formula & symmetry & method & result & observed \\
\hline
Cr$_3$FeZn$_2$O$_8$ & R$\bar{3}$m, #166 & r2SCAN+U & density 5.35 g/cm³; energy above competing phases 0 meV/atom & - \\
MgMn2Co6Ge4 & P6/mmm & DFT (r2SCAN) & density 7.42 g/cm³; energy above competing phases 181 meV/atom; cohesive energy 4.05 eV/atom & - \\
W3Se4Br2Cl2 & Cm & r2SCAN+rVV10 & density 7.25 g/cm³; energy above competing phases -8 meV/atom; cohesive energy 4.52 eV/atom & - \\
Rb$_4$Te & Pm$\bar{3}$m, #221 & DFT (PBE) & density 2.08 g/cm³; energy above competing phases 94 meV/atom; cohesive energy 1.61 eV/atom; states at Fermi level 0.29 per eV per atom & - \\
pavonite (Bi$_3$AgS$_5$) & - & DFT (LDA) & density 7.11 g/cm³ & density = 6.8 g/cm³ (pavonite, calculated from X-ray cell) \\
MoVKCl$_6$ & P3, #143 & r2SCAN+U+rVV10 & density 2.64 g/cm³; energy above competing phases 42 meV/atom & - \\
Mg$_2$SiS$_4$ & Pc, #7 & DFT (r2SCAN) & density 2.17 g/cm³; energy above competing phases 81 meV/atom; cohesive energy 4.09 eV/atom & - \\
rhombohedral double perovskite MnNiLa$_2$O$_6$ & - & r2SCAN+U & density 6.96 g/cm³ & - \\
GdLaCl$_6$ & P$\bar{1}$, #2 & DFT (r2SCAN) & density 4.09 g/cm³; energy above competing phases 4 meV/atom; cohesive energy 4.66 eV/atom & - \\
BeLi$_4$N$_2$ & R$\bar{3}$m, #166 & DFT (PBE) & density 1.63 g/cm³; energy above competing phases -9 meV/atom; cohesive energy 3.56 eV/atom & - \\
Rb2NiH6 & Fm-3m & r2SCAN+rVV10 & density 2.80 g/cm³; energy above competing phases -75 meV/atom; cohesive energy 2.56 eV/atom & - \\
NiSi$_3$P$_4$ & Pmn2$_1$, #31 & DFT (PBE) & density 3.13 g/cm³; energy above competing phases 12 meV/atom; cohesive energy 4.30 eV/atom & - \\
SnAuLi & P6$_3$/mmc, #194 & DFT (r2SCAN) & density 9.24 g/cm³; energy above competing phases -4 meV/atom; cohesive energy 3.18 eV/atom; states at Fermi level 0.25 per eV per atom & - \\
(H$_3$O)Cl$_3$·H$_2$O & Cm, #8 & DFT (r2SCAN) & density 1.64 g/cm³; energy above competing phases 54 meV/atom; cohesive energy 2.88 eV/atom & - \\
CoSO4·H2O & C2/c & r2SCAN+U+rVV10 & density 3.31 g/cm³; energy above competing phases -32 meV/atom & density = 3.13 g/cm³ (given as specific gravity) \\
RhNiLiF$_6$ & P4$_2$nm, #102 & DFT (PBE) & density 4.55 g/cm³; energy above competing phases -20 meV/atom; cohesive energy 4.04 eV/atom & - \\